Pt2GeSi (space group Pmc21), (010) surface, 18.0 Å film
functional: GGA-PBEsol
average nearest-neighbor distance: 2.416 Å
vertical distance between the film's topmost and bottommost nuclei: 16.56 Å
shortest interatomic distance d_min: 2.332 Å

AlGaNAs (space group R3m), neutral Al monovacancy, 28-atom cell
functional: r²SCAN+rVV10
density of states within about 0.4 eV of the Fermi energy: 0.141 states/eV per atom

indium phosphide (InP) (space group P4/nmm), atomically thin sheet, 2 layers
functional: MACE-MPA-0 (machine-learned potential)
remark: doubtful: it includes the strain energy of another functional's geometry
energy of cleavage: -0.24 J m-2

NaCl-type ScSb
functional: DFT-LDA
density of states within about 0.4 eV of the Fermi energy: 0.216 states/eV per atom

GeO (space group P4/nmm), atomically thin sheet, 3 layers
functional: r²SCAN+rVV10
ionization potential: 5.09 eV

Zn₃SeTe₂ (space group Imm2)
functional: MACE-MPA-0 (machine-learned potential)
compression modulus: 48 GPa

intermetallic Fe₂Ni₃(100) slab (space group C2/m), 10.6 Å film
functional: r²SCAN
net magnetic moment μ: 1.56 μB/atom

AlB₃N₂AsP (space group Cm)
functional: PET-OMat-S (machine-learned potential)
formation enthalpy: -0.14 eV per atom

yttrium niobium oxide (YNbO₄) (space group P2/c), (001) surface, 10.5 Å film
functional: MACE-MPA-0 (machine-learned potential)
surface energy per unit area: 0.84 J m-2

ordered WS₀.₅Se₁.₅ (space group P3m1), neutral W monovacancy (next to 3 S and 3 Se), 24-atom cell, from the pure elements
functional: PBE+D3(BJ)
defect formation enthalpy ΔHf: 5.33 eV

intermetallic RuRh (space group R3̄m), neutral Rh-on-Ru antisite, 32-atom cell, Rh-rich
functional: GGA-PBEsol
defect formation enthalpy ΔHf: -0.03 eV

ordered Si₀.₁₂₅Ge₀.₈₇₅ (space group Cm), neutral interstitial Ge, 32-atom cell, Si-rich
functional: r²SCAN
remark: doubtful: it includes the strain energy of another functional's geometry
defect formation enthalpy ΔHf: 3.18 eV

aluminum nitride (AlN), neutral interstitial Al, 36-atom cell, Al-rich
functional: r²SCAN
remark: doubtful: it includes the strain energy of another functional's geometry
defect formation enthalpy ΔHf: 10.07 eV

HfSTe, neutral Te monovacancy in a sheet, under +2% of biaxial strain in its plane, 36-atom cell
functional: GGA-PBEsol
remark: doubtful
work function φ: 4.51 eV

calcium magnesium silicide (CaMgSi), (112̄0) thin film, about 9 Å thick (on the ordered crystal's own axes)
functional: GGA-PBE
density of states within about 0.2 eV of the Fermi energy: 0.606 states/eV per atom

chalcopyrite InCuS₂(110) slab (space group I4̄2d), 7.9 Å film
functional: r²SCAN
ionization potential: 5.22 eV
experiment: InCuS2 (I-42d): ionisation energy = 5.05 eV